NaInAl2S4 [P4/mcc, no. 124]
functional: r2SCAN+rVV10
density ρ: 3.16 g/cc
cohesive energy: 4.14 eV/atom

LaSnAsP [P4/nmm, no. 129], spin-unpolarized
functional: r2SCAN meta-GGA
density ρ: 5.52 g/cc
cohesive energy: 4.22 eV/atom
density of states at the Fermi energy: 0.168 per eV per atom